{"compound": "cubic CuS₂", "space_group": "Pa3̄, no. 205", "system": "ion: Cu, by: vacancy, directions: 1", "method": "a learned potential (on structures that it relaxed and DFT didn't)", "migration barrier for Cu by vacancies along the easiest path, by a learned potential [eV]": 1.46}